Calculated properties

formula; case; method; remark; result
Al₂O₃ on InGaZnO₄ (both amorphous); "added S atom (bonded to 3 Ga at 2.24 to 2.59 Å and 1 Zn at 2.27 Å; 2.6 Å into the amorphous InGaZnO4 from the interface) at an O vacancy with added S (charge 0; 2.6 Å into the amorphous InGaZnO4 from the interface) in a stack"; r²SCAN ΔSCF on HSE06 geometries; "atoms' shifts narrowly missed their lab check; one small model of the interface"; core-level S 2p3/2 binding energy (from the valence band maximum of amorphous InGaZnO4, calibrated to one measured line) 160.06 eV
bare Pd(111) surface; S atom (bonded to H and C, and to 2 Pd of the surface) of intact adsorbed EtSH, surface coverage 0.95 nm⁻²; r²SCAN ΔSCF on r²SCAN+rVV10 geometries; its lab check passed, but had no case like this; core-level S 2p3/2 binding energy (from the Fermi level, calibrated to one measured line) 163.68 eV
zinc-blende ZnS(110) with 1 H₂S per top Zn (⅓ dissociated into SH and H); "surface S atom (bonded to 3 Zn; accepting an H bond from O; 2.0 Å below the adsorbate-free surface's top heavy atom) beside reacted atomic O (turned into OH (with H from the slab, on S)), surface coverage 0.82 nm⁻²"; PBEsol ΔSCF on r²SCAN+rVV10 geometries; "its lab check passed, but had no case like this; the surface is metastable, as it has a lower form; other products may be lower"; "core-level S 2p3/2 binding energy (from the vacuum level of the adsorbate-free surface, calibrated to one measured line) 166.22 eV; core-level S 2p3/2 binding-energy shift (relative to the substrate's own line) -0.26 eV"
HfO₂/SiO₂/strained-Si₀.₇₅Ge₀.₂₅(001) stack (Si in-plane lattice parameter); "added S atom (bonded to 2 Si at 2.11 Å with an angle of 101°; 0.6 Å into the amorphous SiO2 from the Si0.75Ge0.25/SiO2 interface at the channel's lower face) at a Si dangling bond (backed by two Ge and one Si) with added S (charge -1; 0.2 Å into the Si0.75Ge0.25 from the Si0.75Ge0.25/SiO2 interface at the channel's lower face) in a stack"; PBEsol ΔSCF on HSE06 geometries; "atoms' shifts narrowly missed their lab check; one small model of the interface; the alloy is an ordered stand-in"; core-level S 2p3/2 binding energy (from the valence band maximum of Si0.75Ge0.25, calibrated to one measured line) 162.02 eV